DFT (PBEsol) gives Nb3Ru [Fm-3m] (at 15 GPa) a lowest optical phonon at the zone centre (negative if imaginary) of 220.6 cm⁻¹. DFT (r2SCAN) predicts that orthorhombic tantalum disilicide (TaSi2) [Cmcm] (on the lattice of HfSi2) has a lowest optical phonon at the zone centre (negative if imaginary) of 47.80 cm⁻¹. hybrid DFT (HSE06) gives trigonal In2BNAs2 [P3m1] a lowest optical phonon at the zone centre (negative if imaginary) of 37.33 cm⁻¹. PET-OMat-S (machine-learned potential) gives cubic Cr2Pt [Fd-3m] a lowest optical phonon at the zone centre (negative if imaginary) of 115.1 cm⁻¹. HSE12 gives hexagonal BaZnSi [P-6m2] a lowest optical phonon at the zone centre (negative if imaginary) of 100.0 cm⁻¹. hybrid DFT (HSE06) gives cubic BaAg5 [F-43m] a lowest optical phonon at the zone centre (negative if imaginary) of 38.72 cm⁻¹. hybrid DFT (HSE06) gives hexagonal SnFe3Ge2 [P6/mmm] (-1.5% uniaxial strain along [11-20]) a lowest optical phonon at the zone centre (negative if imaginary) of 56.19 cm⁻¹. SevenNet-l3i5 (machine-learned potential) predicts that tetragonal Cd2Cu [I4/mmm] (remark: doubtful: it relaxed to a cell whose proportions differ from the given one's by over 8%) has a lowest optical phonon at the zone centre (negative if imaginary) of 67.43 cm⁻¹. DFT-LDA predicts that cubic Nb3Mo5 [Im-3m] has a lowest optical phonon at the zone centre (negative if imaginary) of 161.0 cm⁻¹. SevenNet-l3i5 (machine-learned potential) predicts that monoclinic Sn7C [Pm] (+1.8% shear strain between [001] and [010]) has a lowest optical phonon at the zone centre (negative if imaginary) of 29.61 cm⁻¹. DFT (r2SCAN) predicts that SrAgSCl [P4/nmm] (-1.2% uniaxial strain along [001]) has a lowest optical phonon at the zone centre (negative if imaginary) of 38.39 cm⁻¹, a mean electronic relative permittivity of 5.097 and a long-wavelength refractive index (mean over directions) of 2.258. DFT (r2SCAN) predicts that rhombohedral TiNiSi4 [R-3m] (+1.5% uniaxial strain along [11-20], other dimensions held) has a lowest optical phonon at the zone centre (negative if imaginary) of 144.2 cm⁻¹. DFT (PBEsol) predicts that rhombohedral RbLaAu2Br6 [R3] has a lowest optical phonon at the zone centre (negative if imaginary) of -64.85 cm⁻¹. DFT (r2SCAN) predicts that orthorhombic RhPt5 [Cmmm] (+3% biaxial strain in the (010) plane, other dimensions held) has a lowest optical phonon at the zone centre (negative if imaginary) of 89.54 cm⁻¹. DFT-LDA gives monoclinic BiGaO3 [Cm] (remark: doubtful) a lowest optical phonon at the zone centre (negative if imaginary) of 75.60 cm⁻¹. DFT (PBEsol) gives wurtzite cadmium(II) selenide [P63mc] (+1.5% uniaxial strain along [11-20]) a lowest optical phonon at the zone centre (negative if imaginary) of 32.99 cm⁻¹. hybrid DFT (HSE06) predicts that monoclinic AlGa3N3Sb [Cm] has a lowest optical phonon at the zone centre (negative if imaginary) of 63.74 cm⁻¹. DFT (PBEsol) gives tetragonal Ba2BeN2 [I4/mmm] a lowest optical phonon at the zone centre (negative if imaginary) of 66.29 cm⁻¹. DFT (r2SCAN) predicts that tetragonal Al2Se5 [I4/m] (-1% biaxial strain in the (001) plane) has a lowest optical phonon at the zone centre (negative if imaginary) of 97.83 cm⁻¹, a mean electronic relative permittivity of 8.373, a long-wavelength refractive index (mean over directions) of 2.893 and a birefringence (extraordinary less ordinary index) of -0.739. SevenNet-l3i5+D3(BJ) (machine-learned potential) predicts that rhombohedral Ba2OsBiO6 [R-3] (at 3 GPa) (remark: not the ground state) has a lowest optical phonon at the zone centre (negative if imaginary) of 52.92 cm⁻¹. rVV10 predicts that rhombohedral CaZnAsI [R-3m] has a lowest optical phonon at the zone centre (negative if imaginary) of 26.11 cm⁻¹. PET-OMat-S (machine-learned potential) predicts that L10 NiPd has a lowest optical phonon at the zone centre (negative if imaginary) of 180.5 cm⁻¹. DFT (PBEsol) gives Ag2ScF5 [Immm] (on the lattice of Ag2AlF5) a lowest optical phonon at the zone centre (negative if imaginary) of -163.6 cm⁻¹, a mean electronic relative permittivity of 3.323 and a long-wavelength refractive index (mean over directions) of 1.823. PET-OMAD-S (machine-learned potential) gives rhombohedral elemental antimony [R-3m] (+3% biaxial strain in the (10-10) plane, other dimensions held) a lowest optical phonon at the zone centre (negative if imaginary) of 92.17 cm⁻¹. optB88-vdW predicts that 3R-TaS2 [R3m] (-1% uniaxial strain along [0001]) has a lowest optical phonon at the zone centre (negative if imaginary) of 222.9 cm⁻¹. PET-MAD-S 1.6 (machine-learned potential) predicts that monoclinic Na2CaHfTe4 [P2/m] (at 4 GPa) has a lowest optical phonon at the zone centre (negative if imaginary) of 44.84 cm⁻¹. EAM (force field) predicts that gamma-titanium monoaluminide has a lowest optical phonon at the zone centre (negative if imaginary) of 161.1 cm⁻¹. hybrid DFT (HSE06) gives rhombohedral Ba2CuZn [R3m] (at 3 GPa) a lowest optical phonon at the zone centre (negative if imaginary) of 43.30 cm⁻¹. DFT (r2SCAN) predicts that rhombohedral ZnMg3S3Se [R3m] (on the lattice of CdMg3S3Se) has a lowest optical phonon at the zone centre (negative if imaginary) of 48.18 cm⁻¹, a mean electronic relative permittivity of 4.281, a long-wavelength refractive index (mean over directions) of 2.069 and a birefringence (extraordinary less ordinary index) of -0.031. DFT (PBEsol) predicts that rhombohedral Rb3AuC4N4 [R3c] has a lowest optical phonon at the zone centre (negative if imaginary) of 30.03 cm⁻¹, a mean electronic relative permittivity of 2.660, a long-wavelength refractive index (mean over directions) of 1.631 and a birefringence (extraordinary less ordinary index) of -0.003. PET-OMat-S (machine-learned potential) predicts that orthorhombic Zr3Co4Ge4 [Immm] has a lowest optical phonon at the zone centre (negative if imaginary) of 61.71 cm⁻¹. optB88-vdW gives cubic NiSnGe [F-43m] a lowest optical phonon at the zone centre (negative if imaginary) of 141.8 cm⁻¹.